First-principles data

According to r2SCAN, ZrFeSn2 (Pmmn, No. 59) has a volume per atom of 20.2 Å^3/atom.
According to r2SCAN, Cr2GaGe (P-4m2, No. 115) has a volume per atom of 15.2 Å^3/atom.
According to r²SCAN+U+rVV10, FeNbO2F4 (C2) has a volume per atom of 13.2 Å^3/atom.
According to r²SCAN+rVV10, RhSiSe3Cl (P21/m, No. 11) has a volume per atom of 23.6 Å^3/atom.
According to r2SCAN, Sr3YScAs4 (Cmc21, No. 36) has a volume per atom of 29.1 Å^3/atom.
At the r2SCAN level, ZnAl3O5 (P63mc, No. 186) shows a volume per atom of 10.8 Å^3/atom.
At the r²SCAN+rVV10 level, digallium selenide (P-3, No. 147) shows a volume per atom of 22.9 Å^3/atom.
At the r2SCAN level, AgNbN2 (R-3m, No. 166) shows a volume per atom of 13.4 Å^3/atom.